Simulation summary

formula  symmetry  system  theory  remark  result
O6 Se1 Sr3  R-3  -  r2SCAN  -  elongation of the equilibrium crystal habit 1.07; equilibrium crystal shape (ECS) flatness 1; dominant facet family's share of the equilibrium crystal shape (ECS) area 41 %; area-weighted mean surface energy from the Wulff construction 0.89 J m⁻²; nanoparticle formation energy (size 5 nm) -2.190 eV/atom; particle sphericity from the Wulff construction 0.94
Ca32 Mo1 N32 Ti7  P1  -  r2SCANh  -  formation energy -1.31 eV/atom
Ba1 Ca2 O3  P-3m1  -  r2SCAN  -  self-trapped hole (STH) level above Ev 1.32 eV; self-trapping energy EST of a hole 0.414 eV
A15 Ti₃Pt  -  (211) slab  r2SCAN  -  E_vac − EF 3.69 eV
C3 Ga2 Zr5  R-3m  -  r2SCAN+rVV10  -  formation energy -0.90 eV/atom
Al3 Mo1 Ru4  I4/mmm  -  r2SCAN  -  r2SCAN Ead(CO) -2.378 eV
B8 Co3 Cu9 O24  P1  -  r2SCAN+U  -  maximum local moment m_max 2.63 μ_B; saturation magnetisation μ_0M_s 0.00 T; E(lowest non-FM order) − E(FM) -12 meV per magnetic atom
Ge1 O4 Sn1  Cmmm  -  HSE06  or more  minimum vertical separation between the two lowest conduction bands near the CBM (HSE06) 3 eV